According to r²SCAN ΔSCF on r²SCAN+rVV10 geometries, a surface O atom (bonded to 2 Hf, and to N of the adsorbate; accepting an H bond from O; 0.2 Å below the adsorbate-free surface's top heavy atom) beside reacted NF3 (split into NO (with O from the slab, on O) and 3 × F (on Hf)) on hydroxyl-covered monoclinic HfO2(001) with a bridging OH density of 7.6 × 10¹⁴ cm⁻² (coverage 0.95 × 10¹⁴ cm⁻²) (remark: its lab check passed, but had no case like this; other products may be lower; less sure, as electrons probably drifted into a level that the hole pulls down) has a core-level O 1s binding energy (from the vacuum level of the adsorbate-free surface, calibrated to one measured line) of 536.74 eV, a core-level O 1s binding-energy shift (relative to the substrate's own line) of 1.43 eV and a final-state (screening) part of the O 1s shift (relative to the substrate's own line) of 0.10 eV. According to HSE06 ΔSCF on r²SCAN+rVV10 geometries, a surface O atom (bonded to Al, and to Si of the adsorbate; level with the adsorbate-free surface's top heavy atom) beside the adsorbed product of the step O-H* + SiMe3(NMe2) → O-SiMe3* + HNMe2 on hydroxylated (0001) surface of α-Al2O3 with OH coverages of 5.1 nm⁻² (terminal) and 5.1 nm⁻² (bridging) (coverage 0.73 × 10¹⁴ cm⁻²) (remark: its lab check passed, but had no case like this; the product may have lower forms) has a core-level O 1s binding energy (from the vacuum level of the adsorbate-free surface, calibrated to one measured line) of 535.99 eV and a core-level O 1s binding-energy shift (relative to the substrate's own line) of -0.50 eV.